First-principles data

crystal & symmetry & method & remark & top optical phonon [cm-1] \\
\hline
Co3Rh2Ru2 & R3m & GGA-PBEsol & without LO-TO splitting & 281 \\
Hf2N3Zr2 & C2/m & GGA-PBEsol & without LO-TO splitting & 569 \\
AgCaPdZn & R3m & GGA-PBEsol & without LO-TO splitting & 202 \\
Hf5NbRh4 & P4/mmm & GGA-PBEsol & without LO-TO splitting & 207 \\
ordered InP0.75As0.25 & P3m1 & GGA-PBEsol & without LO-TO splitting & 326 \\
CCoLa & P21/c & PET-OMat-S (machine-learned potential) & without LO-TO splitting & 700 \\
AgCuScY & F-43m & SevenNet-l3i5 (machine-learned potential) & without LO-TO splitting & 181 \\
Co4InO8 & F-43m & PET-OMat-S (machine-learned potential) & without LO-TO splitting & 716 \\
C2NTe3Y6 & C2/m & PET-OMAD-S (machine-learned potential) & without LO-TO splitting & 408 \\
ordered AlAs0.4Sb0.6 & R3m & PET-OMAD-S (machine-learned potential) & without LO-TO splitting & 350 \\
Pd2Sn3Y3 & P-62m & GGA-PBEsol & without LO-TO splitting & 182 \\
CaP4Sr2 & Fdd2 & MACE-MPA-0 (machine-learned potential) & without LO-TO splitting & 372 \\
TiNb2CN2 & I4/mmm & GGA-PBEsol & without LO-TO splitting & 726 \\
Pt2S2Se4Sn & C2/m & rVV10 & without LO-TO splitting & 274 \\
Al4Cu2Ir2Ru & I-4m2 & GGA-PBEsol & without LO-TO splitting & 333 \\
Au2Mg2Y & I4/mmm & PET-OMat-S (machine-learned potential) & without LO-TO splitting & 317 \\
Br4I2K2Ti & C2/m & GGA-PBEsol & without LO-TO splitting & 255 \\
Al3Ca2Pd & P63/mmc & PET-OMAD-S (machine-learned potential) & without LO-TO splitting & 345 \\
Al2NbRh & P4/mmm & GGA-PBEsol & without LO-TO splitting & 378 \\
AgAl4Ni3 & P4/mmm & SevenNet-l3i5 (machine-learned potential) & without LO-TO splitting & 311 \\
Ag3Te2 & P-421m & PET-OMAD-S (machine-learned potential) & without LO-TO splitting & 160 \\
V3C & Pnma & GGA-PBEsol & without LO-TO splitting & 642 \\
BaMg2S3 & Immm & GGA-PBEsol & without LO-TO splitting & 342 \\
Zr4CuAs & P4/mcc & GGA-PBEsol & without LO-TO splitting & 252 \\